When trigonal NbTiAlC in P3m1 is calculated with DFT (LDA) (remark: doubtful: it includes the strain energy of another functional's geometry), the relative energy E_rel (reference: P-3m1 ordering) is -9.493 meV atom⁻¹. We ran AM05 on trigonal ordered Hf0.5Zr0.5N in P3m1 (remark: doubtful: it includes the strain energy of another functional's geometry) and found that its relative energy E_rel (reference: P-3m1 ordering) is -4.179 meV atom⁻¹. We ran DFT (r2SCAN) on trigonal YInN2 in P3m1 and found that its relative energy E_rel (reference: P-3m1 ordering) is -8.591 meV atom⁻¹. When trigonal ScCu2GaO4 in P-31m is calculated with PBE+U (remark: doubtful: it includes the strain energy of another functional's geometry), the relative energy E_rel (reference: P-3m1 ordering) is 10.83 meV atom⁻¹. We ran SevenNet-l3i5 (machine-learned potential) on hexagonal HfNbAlC in P63mc and found that its relative energy E_rel (reference: P-3m1 ordering) is -21.51 meV atom⁻¹.